Calculated properties

| formula | space group | case | theory | remark | ⁶⁹Ga isotropic hyperfine coupling [MHz] | b(⁶⁹Ga) (axial hf term, A∥ = a + 2b) [MHz] |
|---|---|---|---|---|---|---|
| monoclinic Ga2O3 | - | Li–vacancy defect pair (Li_Ga–V_O), charge -1, spin 1/2, on the O site with 3 Ga at a mean 1.91 Å and the Ga site with 6 O at a mean 2.00 Å, about C1 symmetry, nucleus: Ga with 3 O at 1.85 to 1.90 Å, with the most spin | PBEsol on HSE06 geometries | this charge is never the stable one; the isotropic part lacks core polarization | 2748 | 73.9 |
| wurtzite GaN | P63mc | Cd on Ga's site next to Mn on Ga's site, charge 0, spin 3/2, about Cs symmetry, nucleus: Ga with 4 N at 1.93 to 1.96 Å, 3.21 Å from the atom with the most spin, mean of 2 alike | DD-PBE0 on HSE06 geometries | the isotropic part lacks core polarization | 30.9 | 1.95 |
| zinc blende GaP | - | Cr substitutional on Ga, charge 0, spin 3/2, about C3v symmetry, nucleus: Ga with 4 P at 2.35 to 2.36 Å, 3.96 Å from the atom with the most spin, mean of 3 alike | hybrid DFT (HSE06) | the isotropic part lacks core polarization | 38.2 | 2.03 |
| Ga1 In1 O4 Zn1 | P2/m | N–vacancy defect pair (N_O–V_In), Ga and Zn ordered in rows, charge -1, spin 1/2, on the In site with 6 O at a mean 2.19 Å and the O site with 1 Ga and 3 In at a mean 2.15 Å, about C1 symmetry, nucleus: Ga with 4 O at 1.83 to 2.09 Å and 1 N at 2.00 Å, 2.0 Å from the atom with the most spin | r2SCAN on HSE06 geometries | this charge is never the stable one; the isotropic part lacks core polarization; in a test radical the isotropic part was over 25% off the all-electron value | -84.7 | 2.49 |
| ZB GaAs | - | Se–vacancy defect pair (Se_As–V_Ga), charge 0, spin 1, about Cs symmetry, nucleus: Ga with 4 As at 2.44 to 2.47 Å, 2.44 Å from the atom with the most spin, mean of 2 alike | hybrid DFT (HSE06) | the ground state is unsure; the isotropic part lacks core polarization | -26.2 | 2.05 |